## TiWCo3Ni3 (Pmm2), constrained to the TiWRu3Ni3 lattice
PBE results
density of states within about 0.2 eV of the Fermi level: 0.622 states/eV per atom
spin polarisation near the Fermi level: -58.76 %
largest spin moment on one atom: 0.693 μB

## PdCoSe2 (R-3m), (0001) biaxial strain, ε = +2.4%
PBEsol results
volume: 18.2 Å³ per atom

## cubic perovskite YAlO3
PBE0@PBE results
computed smallest direct gap: 6.090 eV

## AlCl3, two-dimensional structure
HSE06@PBE results
computed smallest direct gap: 7.014 eV

## ordered Sn0.75Ge0.25O2 (Pmmm)
SevenNet-l3i5 (machine-learned potential) results
volume: 11.9 Å³ per atom

## VCl2 (C2/m), -1% biaxial strain in the (001) plane
LDA results
largest spin moment on one atom: 2.843 μB

## CsI (Fm-3m), -1.5% biaxial strain in the (001) plane
PBE+D3(BJ)+SOC results
mean electron effective mass: 0.33 electron masses
experiment: unstrained CsI (CsCl type, Pm-3m): electron mass = 0.42 m_e (band mass, not polaron mass)

## BaPbHf2O6 (P4/mmm)
LDA results
computed band gap: 3.38 eV

## MgZnSe2 (P63mc)
PBEsol results
remark: doubtful: it includes the strain energy of another functional's geometry
formation energy: -0.85 eV per atom

## 6H-SiC (P63mc), (11-20) biaxial strain, ε = +1.2%
PBEsol results
mean electron effective mass: 0.49 electron masses
experiment: unstrained SiC (6H, P63mc): electron mass = 0.69 m_e

## HfZr2S6, sheet, +3% uniaxial strain in its plane, at right angles to a shortest lattice vector, other dimensions held
SevenNet-0 (machine-learned potential) results
energy relative to the unstrained cell: 6.777 meV/atom
uniaxial stress, positive in tension: 1.814 N/m

## Ru2Co2Zn2SiGe (P-4m2), sheared by +4.5% between the [100] and [001] axes
revPBE results
remark: doubtful
density of states within about 0.2 eV of the Fermi level: 0.383 states/eV per atom